Crystal, Symmetry, System, measured, Method, Calculated bandgap energy [eV]
Ba1 S2 Zn1, R3̄m, -, -, rMS-RPBEl, 3.3
ordered Ti₃Mo₀.₅W₀.₅Co₂, I4/mmm, -, -, HISS, 0.0
BeZn3Se4, P-43m, -, -, PBEsol, 1.9
tungsten digermanide, I4/mmm, "+1.5% uniaxial strain along [100], other dimensions held", -, WC, 0.0
Ca2PtAuP2, P-6m2, -, -, HSE06, 0.0
K2 Pt1 Te2, Cmc2₁, -, -, PBE0-1/3+SOC, 3.0
Ba2 Mg1 S3, P3̄m1, on the lattice of Sr2MgS3, -, HSE06, 2.5
Au1 Cu1 Sn1, F4̄3m, on the lattice of CuInSn, -, HSE06, 0.0
ordered Mg₀.₄Zn₀.₆O, I4̄m2, -, "Mg0.4Zn0.6O (alloy, wurtzite, P63mc): optical gap = 4.35 eV (film, 298 K, approximate, excitonic absorption edge, barrier layers, optical transmittance)", HSE06, 3.1
Mg4TaNbN6, Cm, -, -, SCAN+rVV10, 3.2
sodium alanate, Cmcm, -, -, DD-RSH-CAM, 8.0
Ti3HfIn2, P4/mmm, -, -, HISS, 0.0